Mg8SeSTe6 in Pm
functional: WC
calculated smallest direct gap: 2.292 eV